First-principles data

| Crystal | Symmetry | Functional | Result |
|---|---|---|---|
| Ta3TeBr7 | Cm, #8 | r2SCAN+rVV10 | ΔHf -0.97 eV/atom |
| C13H24N2O | P2/c, #13 | r2SCAN+rVV10 | mean Bader basin volume V_Bader of C 7.7 Å³; mean Bader basin volume V_Bader of H 6.4 Å³; mean Bader basin volume V_Bader of O 15.2 Å³; mean Bader basin volume V_Bader of N 13.3 Å³ |